Sc<sub>6</sub>Ge<sub>2</sub>Se<sub>3</sub>S in C2/m, no. 12 by r2SCAN → plasma frequency 3.66 eV, Fermi-surface rms average of v<sub>F</sub> 5.74 ×10⁵ m/s, ρ<sub>0</sub> × λ 22.1 ×10⁻¹⁶ Ω m², smallest intraband plasma frequency 3.22 eV, maximum Drude plasma frequency 3.91 eV, ρ<sub>0λ</sub> along the best axis 19.4 ×10⁻¹⁶ Ω m²
La-Co-Ga compound LaCo<sub>4</sub>Ga<sub>6</sub> in P-6m2, no. 187 by r2SCAN → plasma frequency 1.81 eV, Fermi-surface rms average of v<sub>F</sub> 1.77 ×10⁵ m/s, ρ<sub>0</sub> × λ 29.3 ×10⁻¹⁶ Ω m², smallest intraband plasma frequency 1.81 eV, maximum Drude plasma frequency 1.82 eV, ρ<sub>0λ</sub> along the best axis 28.9 ×10⁻¹⁶ Ω m²